Q: What does r2SCAN+rVV10 give for CuAl3PN5 [P21]?
A: The shear modulus is 120 GPa and the Young's modulus is 305 GPa.

Q: What does DFT-r2SCAN give for the (001) facet of Pd₇Tl [P4/mmm]?
A: The adsorption energy of whole H2O in r2SCAN is -0.43 eV.